B7NP6 (I-4m2), -2.4% uniaxial deformation along [001]; HSE06; unit cell dimension a 3.132 Å; c-axis length 30.02 Å; theoretical density 3.107 g cm⁻³; mean distance to the closest neighbouring atom 1.888 Å; d_min(P–first shell) 1.918 Å; d_max from P to its first coordination shell 1.925 Å
Mg6Hf2ZrIn3 (C2/m), at 8 GPa; r2SCAN+rVV10; volume 19.1 Å3/atom
Al2S2ClBr (Cm); PET-OMat-S+D3(BJ) (machine-learned potential); volume 24.7 Å3/atom
BaPdP2 (Cmcm); HSE06; formation energy -0.86 eV per atom
InGa2BSb3P (Cm), biaxially strained by +2% in the (010) plane; SOGGA; volume 25.2 Å3/atom
Al3B4N7 (R3m); PET-OMat-S (machine-learned potential); volume 8.0 Å3/atom
CuRh3 (P4/mmm); MS2; theoretical E_gap 0.00 eV
TiNbSi (I4mm); HSE06; theoretical E_gap 0.00 eV
Y4S4TeSe (C2/m); r2SCANh+SOC; mixing energy relative to Y2S2Se and Y2S2Te in the Immm structure 12.11 meV atom⁻¹
LaAuZn2Ga (Imm2); r2SCAN-L; density of states within about 0.2 eV of the Fermi energy 0.583 states/eV per atom
ordered CdSe0.25Te0.75 (R-3m); PBEsol; density of states within about 0.2 eV of the Fermi energy 0.432 states/eV per atom
Rb2YScS4 (P2/m); MACE-MPA-0 (machine-learned potential); formation energy -1.78 eV per atom
HfIrSi2 (Pmn2_1); r²SCAN; formation energy -0.67 eV per atom
WPdCu (Cmcm); r²SCAN; formation energy 0.22 eV per atom
Cs2CdZn2O4 (C2/m); MACE-MPA-0+D3(BJ) (machine-learned potential); Debye temperature (elastic) 201.8 K
SrPtCu (P-6m2); r²SCAN; formation energy -0.55 eV per atom